Simulation summary

We ran DFT-PBE on Sc$_3$Cd in P6$_3$/mmc, No. 194 and found that its N(E) within ~0.2 eV of E$_F$ is 1.497 states/eV per atom.